When the reaction O-H* + O-WCl4* → (O)2WCl3* + HCl (later ligand exchange; following O-H* + WCl5 → O-WCl4* + HCl; the grafted W is bonded to one O and one OH of the surface) on amorphous SiO2 with 4.1 OH per nm² (1.45 nm² cell) is calculated with r2SCAN+rVV10 (remark: not checked against measurements; one patch of a glass that a learned potential made), the reaction energy ΔE_r to the isolated products is 1.07 eV, the reaction energy including product desorption, at the best site found is 0.93 eV, the ΔE_r to the adsorbed product state, prior to desorption is 0.66 eV and the desorption energy of the gas-phase product is 0.41 eV. When a shorted capacitor of (0001)-oriented wurtzite-type Al0.67Sc0.33N with (001)-oriented, NbO2-terminated SrNbO3 electrodes (8 cation planes thick, ordered alloy with zigzag chains of the rarer cation, cubic perovskite SrNbO3 strained to fit the film, abrupt single-domain model, polarity named as it started) is calculated with r2SCAN+rVV10 (remark: not checked against measurements), the bulk-averaged out-of-plane polar cation–anion offset Δz_bulk is 0.50 Å. When Co at the Σ13 (31-40)[0001] symmetric tilt grain boundary in hcp Ru (one solute atom per 0.83 nm²) is calculated with DFT (PBEsol) (remark: only its sign in r2SCAN was checked against measurements), the Rice-Wang embrittlement energy per solute atom, signed negative for embrittlers and positive for cohesion enhancers, solute at its lowest-energy site on either fracture surface is 0.00 eV. When the gas-phase reaction SiCl(NH2)3 → SiCl(NH2)2 + NH2 is calculated with a collision-limit estimate on r2SCAN-D4//PBE0-D3(BJ) (remark: not checked against measurements), the upper bound on log10(k∞/s⁻¹) at 200 °C is -29.0, the upper bound on log10(k∞/s⁻¹) at 300 °C is -20.7 and the upper bound on log10(k∞/s⁻¹) at 400 °C is -14.8. We ran PBE0-D3(BJ) on the gas-phase reaction AlMe2(NHEt) → AlMe2(NH2) + C2H4 (remark: not checked against measurements) and found that its reaction enthalpy ΔH_r at T = 298 K is 76.8 kJ mol⁻¹ and its reaction entropy at 298 K and 1 bar is 145 J/(mol K). We ran DFT (r2SCAN) on a free-standing 0.42 nm thick (100) film of cubic titanium(III) nitride [Fm-3m] (2 monolayers) (remark: not checked against measurements) and found that its energy ΔE above the bulk crystalline phase (T = 0 K) is 0.433 eV atom⁻¹ and its (E − E_bulk)/A at 0 K (A the nominal surface area) is 1.55 J m⁻². We ran HSE06 on r2SCAN geometries on an O atom (bonded to 1 In and 3 Zn; 3.34 Å from the defect) at interstitial H (charge +1; as a hydroxyl; nearest metals In at 2.6 Å, In at 2.7 Å, In at 2.8 Å, Ga at 2.8 Å and In at 2.9 Å) in amorphous oxide with a metal composition of In:Ga:Zn = 3:1:2 (remark: such values missed their lab check; a learned potential made the glass; the sign means little, as η is near 1) and found that its ¹⁷O C_Q is 2.07 MHz. When Ce-doped t-Hf0.5Zr0.5O2 (P42/nmc, 6.25% Ce on cation sites) (lattice-matched to the polar phase's (111) plane under +1% biaxial strain, own minimum-energy orientation, cation disorder from a single Hf15Zr15Ce2O64 SQS) is calculated with DFT (r2SCAN) (remark: not checked against measurements; the tetragonal cell is distorted, and is tetragonal only on average; the atoms moved further after the cell was relaxed, which leaves some stress), the mean optical dielectric constant is 5.01. When a NaCl-type MgO–CaO superlattice with (001) orientation (alternating 1 and 1 cation layers, zero stress, space group P4/mmm, pseudocubic axes with a ≤ b) is calculated with r2SCAN+rVV10 (remark: not checked against measurements), the unit cell parameter a is 4.541 Å, the b is 4.541 Å, the c is 4.534 Å and the volume per f.u. is 23.38 Å3. We ran r2SCAN+rVV10 on rev-vdW-DF2 geometries on an ordered monolayer of the silanetriol C12H28O3Si (O-H* + R-Si(OH)3 → O-Si(OH)2R* + H2O, R = dodecyl) on OH/NH-terminated β-Si3N4(0001) (6.0 and 6.0 nm⁻², respectively) (remark: not checked against measurements; the silanes aren't cross-linked; a small difference, which magnifies errors) and found that its grafting energy per additional molecule between grafting densities of 2.00 and 4.00 nm⁻² (negative = favourable) is -0.9 eV. When Al(MeCp)Cl adsorbed on Al/Sc-terminated Al3Sc(111) is calculated with r2SCAN+rVV10//rev-vdW-DF2 (remark: the same calculation in rev-vdW-DF2 missed its lab check), the formation energy relative to Al(s), CH4(g), HCl(g) and H2(g) is 4.55 eV. When nitrogen vacancy near the Al2O3/GaN(0001) interface (depth 3.5 Å in GaN, interface 2 = N-polar (000-1) GaN meeting Al2O3, 4 Ga nearest neighbours) is calculated with TASK (remark: one site in one model; the same calculation in HSE06 missed its lab check), the thermodynamic charge transition level ε(+1/-1) referenced to the GaN valence band maximum is 2.64 eV. When H_1 on clean GaN(10-10) is calculated with r2SCAN+rVV10, the distance to the closest N atom at the transition state for the easiest surface hop is 1.63 Å, the elevation above the unadsorbed surface's outermost atom at the activated state of the easiest hop is 1.24 Å, the q_Bader(TS), lowest-barrier hop is -0.11 e and the unsigned Hirshfeld spin moment of the adatom in the transition state for the easiest hop is 0.16 μB. When the Si + Mo system (two neutral atoms in free space) (lowest electronic state found, relative to the separated-atom limit) is calculated with scalar-relativistic Hartree-Fock (remark: not checked against measurements), the V(r = 0.2 Å) is 10759.2 eV, the V(r = 0.25 Å) is 6593.6 eV, the V(r = 0.3 Å) is 4309.0 eV, the V(r = 0.35 Å) is 2983.3 eV, the V(r = 0.4 Å) is 2154.5 eV and the V(r = 0.45 Å) is 1561.1 eV. We ran rev-vdW-DF2 on adsorbed CH3C(CH3)NC on NiSi(111) (mixed Ni/Si termination, 13.0 Si/nm² preadsorbed) (cell cross-section 1.16 nm^2) and found that its Bader charge on the adsorbate (net) is -1.89 e, its work function change upon adsorption, ΔΦ is -0.81 eV and its highest harmonic wavenumber of the adsorbate is 3031 1/cm. When zinc blende GaN with Sc on 25% of the cation sites (stress-free, one quasi-random Ga36Sc12N48 cell) is calculated with DFT (r2SCAN) (remark: not checked against measurements), the relative energy (wurtzite phase = 0) is 16.1 meV per formula unit. We ran DFT (PBEsol) on HfO2:Sm (Pca2₁, 6.25% cation-site substitution, 1.56% of O sites vacant for charge balance) (zero stress, one Hf30Sm2O63 special quasirandom structure (SQS)) and found that its orientationally averaged static dielectric constant, clamped cell is 22.7, its static dielectric constant along the long a axis at fixed strain is 20.1, its static dielectric tensor component ε_22 at constant strain is 24.5 and its ε_cc(0) at fixed strain, c being the polar axis is 23.5. When the 180° polarization domain wall on (21-30) in wurtzite-structure Al0.833Y0.167N (IDB* model, kink interval 2½ cells, step mechanism: kink motion, random configurations: 1, sites: 216) is calculated with r2SCAN on r2SCAN+rVV10 geometries (remark: not checked against measurements; a lower form on the path isn't counted), the σ_DW is 229 mJ/m². We ran r2SCAN ΔSCF on the vacancy-tin pair (Va_Ga–Sn_In) in monoclinic indium gallium zinc oxide [P2/m] (Ga and Zn ordered in rows, charge -2, on the In site with 6 O at 2.17 to 2.23 Å, atom: O with 1 Sn at 2.03 Å and 2 In at 2.13 Å, 2.0 Å from the defect) (remark: such values missed their lab check) and found that its O 1s BE shift referenced to the same crystallographic site in the pristine host is -1.07 eV, its ΔE_B(O 1s) relative to the perfect-crystal O site average is -1.17 eV, its initial-state contribution to the O 1s core-level shift relative to the same site in the perfect crystal is -1.06 eV and its ΔE_B(O 1s) due to final-state effects (vs. the same site in the pristine host) is -0.01 eV. When V_O in amorphous In-Ga-Zn-O (In:Ga:Zn = 2:1:1 at. ratio) (sample #8 (171 atoms), Fermi level at the CBM, relative to ½O2) is calculated with HSE06 (relaxed in HSE06) (remark: a learned potential made the glass; not checked against measurements), the ΔE_f(min) + ΔE_m(long-range) for charge state +2 is 3.33 eV. When the reaction Sn(acac)3* + F* + Hacac(g) → Sn(acac)4* + HF(g) at a top Sn atom (originally bonded to 5 O and 1 F) on fluorinated rutile SnO2(110) (9.3 F/nm²) (1.29 nm^2 surface supercell) is calculated with r2SCAN+rVV10 (remark: not checked against measurements; a state may be metastable; crowded by its periodic images; sensitive to the slab's thickness), the reaction energy ΔE for taking up the ligand is 1.39 eV. When the reaction PH3 → PH2* + H* on clean Ge(100)-p(2×2) with buckled dimers (simulation cell cross-section 1.28 nm²) is calculated with optB88-vdW//r2SCAN+rVV10 (remark: not checked against measurements), the reaction energy before product desorption, relative to the separated reactants is -1.05 eV. When the gas-phase DEA reaction AlHI2 + e⁻ → AlI2⁻ + H is calculated with r2SCAN-D4//ωB97X-D3(BJ) (remark: not checked against measurements), the thermodynamic threshold (T = 0 K) is 0.80 eV. When the cobalt interstitial in orthorhombic disilicon dinitride oxide [Cmc21] is calculated with DD-RSH-CAM (remark: a lower state may be missing; this method missed its lab check on levels), the luminescence band width at 300 K for capture of an electron by the defect with charge +2 is 0.66 eV.